Simulation summary

When the aqueous cleavage of the Mo-O bond of MoO2(OH)-OMoO2OH (a cluster model of MoO3) by two HF (3 further explicit waters, etchant at 1 mol/L, its parts already together, a path on which the metal first binds the new group) is calculated with ωB97M-V/SMD//B3LYP-D4 (remark: this method missed its lab check; includes the metal's uptake of water; the metal may hold too few waters; forms with a further bridge, which can be much lower, were left out), the reactant complex (RC) electronic energy relative to infinitely separated reactants is -53.4 kJ mol⁻¹, the ΔE_elec of TS1 (Mo-F formation) vs. separated reactants is -33.6 kJ mol⁻¹, the ΔE_el(INT1, bond intact, new non-aqua ligand on the metal) vs. separated reactants is -78.2 kJ mol⁻¹, the electronic energy of the second transition state relative to the separated reactants (Mo-F forms and H transfer) is -70.7 kJ/mol, the IM2 electronic energy vs. isolated reactants (non-water ligand added to metal, target bond unbroken) is -106.8 kJ mol⁻¹ and the electronic energy of TS3 (H transfer) relative to the separated reactants is -87.0 kJ mol⁻¹.
We ran r2SCAN+rVV10 on tetrakis(dimethylamido)hafnium adsorbed on TiN(111), with a full layer of NH in the places of the next N (0.93 nm² cell) and found that its minimum N(molecule)–H(surface) distance is 2.44 Å and its net Bader charge on the adsorbed molecule is 0.02 e.
We ran harmonic transition-state theory on optB88-vdW//rev-vdW-DF2 on the reaction MoO2* → MoO* + O* on Si-terminated hexagonal MoSi2(10-11) (remark: the same calculation in rev-vdW-DF2 missed its lab check on barriers) and found that its log10 of the forward rate constant in s⁻¹ at 200 °C is 3.5, its log10 of the forward rate constant in s⁻¹ at 300 °C is 5.1, its log10 of the forward rate constant in s⁻¹ at 400 °C is 6.2 and its 300 °C reverse rate constant per site at unit coverages, log10(k/s⁻¹) is 8.2.
When Sr in place of Hf paired with a vacancy of O at the 180° domain wall on (100) in polar orthorhombic (Pca21) HfO2 (with the tetragonal pattern reversed and the polar layers in register, charge 0, defect at (0, 0, 0) and (0.25, -0.25, 0.25) of the non-polar parent's cell, 3-fold O site, one defect per 51 Å² of wall, wall moving with oxygen crossing the cation plane) is calculated with r2SCAN+rVV10 (remark: not checked against measurements), the pristine-wall migration barrier for the same area of wall is 0.097 eV.
We ran DFT-r2SCAN on Ga-site Ir (Ir_Ga) in IGZO (InGaZnO4) (P2/m) (cation-ordered cell, M = 1 μB at charge +1, M = 2 μB at charge 0) and found that its total mass-weighted distortion ΔQ (+1/0) is 2.37 amu^½ Å and its largest shift in atomic position between the relaxed +1 and 0 charge states is 0.19 Å.
When SiGe (F-43m) with In on 0.926% of the Si sites (2.2×10²⁰ cm⁻³) (ordered alloy, periodic array of neutral dopants, at the undoped r2SCAN lattice, no spin-orbit coupling) is calculated with LAK on r2SCAN geometries (remark: not checked against measurements), the free-hole density normalized to the dopant density (p/N_dop) is 1.
We ran rev-vdW-DF2 on an ordered monolayer of the silanetriol C6H3F5O3Si (O-H* + R-Si(OH)3 → O-Si(OH)2R* + H2O, R = pentafluorophenyl) on α-cristobalite SiO2(101) with 4.9 single silanols per nm² (2.45 molecules per nm², 1 per cell) (remark: the silanes aren't cross-linked) and found that its average number of bonds between adsorbate and surface, N_b is 1 per molecule and its adsorbate–surface Si–O bond length is 1.64 Å.
When a C atom (bonded to 3 H and Si; one of 3 alike) of intact adsorbed SiMe3F on Ru(0001)-(2×2) with 0.25 ML of O in hcp sites (coverage = 0.99/nm2) is calculated with r2SCAN+rVV10, the bonded C–H distance is 1.09 Å, the bonded C–Si distance is 1.85 Å and the z coordinate relative to the highest non-hydrogen atom of the slab without adsorbate is 2.7 Å.
When an O atom (bonded to 1 In, 1 Ga and 2 Zn at 1.88 to 2.18 Å) in non-crystalline In–Ga–Zn oxide with [In]:[Ga]:[Zn] = 4:2:3 (pristine, quenched model 5) is calculated with DFT-r2SCAN (remark: such values missed their lab check; a learned potential made the glass), the ¹⁷O quadrupolar coupling constant C_Q is -2.82 MHz and the quadrupolar asymmetry parameter η_Q is 0.19.
When an ordered alloy with Ga on 1 of 4 In sites in InP (F-43m) (neutral In3GaP4 cell of symmetry P-43m, in shear on (111) along [11-2], other stresses relaxed) is calculated with DFT-r2SCAN (remark: on a coarse k-mesh that may miss the band edges), the band gap at the r2SCAN peak stress (highest occupied to lowest unoccupied level, zero if the solute adds carriers) is 0.16 eV.
We ran LAK on r2SCAN geometries on an O atom (bonded to 3 Ga; 3.80 Å from the defect) at an O vacancy (charge 0; the missing O was bonded to 3 Ga; nearest metals Ga at 1.5 Å, Ga at 1.6 Å, Ga at 2.2 Å, Ga at 3.4 Å and Ga at 3.5 Å) in amorphous Ga2O3 (remark: such values missed their lab check; a learned potential made the glass) and found that its ¹⁷O quadrupolar coupling constant C_Q is 4.87 MHz.
We ran r2SCAN+rVV10 on the reaction O-H* + ZrCl4 → O-ZrCl3* + HCl (first ligand exchange) on hydroxylated monoclinic HfO2(001), with 7.6 bridging OH per nm² (slab area 1.06 nm² per cell) (remark: not checked against measurements) and found that its energy change on reactant adsorption (adsorbed minus separated) is -2.88 eV, its E_rxn (non-interacting reactants to non-interacting products) is -1.52 eV, its ΔE_rxn (separated reactants → separated products, best site found) is -1.96 eV, its relative energy of the adsorbed product state before desorption (separated reactants = 0) is -2.16 eV and its desorption energy of the gaseous byproduct is 0.65 eV.
When a metal-ferroelectric-metal stack of (001)-oriented Pca2_1 ZrO2 and Si-terminated NiSi2(001) at zero bias (8 cation planes in the film, lattice mismatch taken up by straining the CaF2-type NiSi2, sharp-interface monodomain model, polarization relative to the cubic fluorite parent) is calculated with HSE06 band edges on the r2SCAN+rVV10 line-up (remark: this method missed its lab check; the electrode is strained by up to 5.8%; an electrode reconstructed), the electron barrier Φ_e at the interface with negative bound polarization charge is 1.63 eV, the n-type SBH (polarization into the interface) is 1.45 eV, the hole barrier height for polarization directed away from the interface is 3.88 eV and the Φ_p (P pointing toward the interface) is 4.06 eV.
When a Ga atom (bonded to 4 O; 3.28 Å from the defect) at interstitial H (charge -1; as H on metal; nearest metals Ga at 1.8 Å, Zn at 1.9 Å, In at 2.0 Å, Ga at 3.3 Å and Zn at 3.7 Å) in non-crystalline In–Ga–Zn oxide with [In]:[Ga]:[Zn] = 2:2:1 is calculated with LAK on r2SCAN geometries (remark: such values missed their lab check; a learned potential made the glass; usually not the lowest form at this charge), the nuclear quadrupole coupling constant C_Q of ⁷¹Ga is -11.6 MHz.
We ran r2SCAN+rVV10 on a free-standing brookite TiO2(010) slab with 2 cation layers (clean slab, indexed to a 9.2 × 5.4 × 5.1 Å bulk cell) (remark: not checked against measurements; the film left that phase as it relaxed, and what it became depends on the search; these methods wrongly put other TiO2 phases below rutile) and found that its energy relative to bulk rutile (P42/mnm) is 797.5 meV per cation.
When O migration by the interstitial mechanism in Ru2Al3 (I4/mmm) (in the fastest direction, within the (001) plane, under 1 bar of O2, as if the solution stayed dilute and no compound formed) is calculated with r2SCAN + harmonic transition-state theory (remark: not checked against measurements; beyond the dilute limit, so only a formal value), the log10 permeability in atoms/(m·s) at 100 °C is 28.8, the log10 permeability in atoms/(m·s) at 400 °C is 23.9 and the log10 permeability in atoms/(m·s) at 800 °C is 21.7.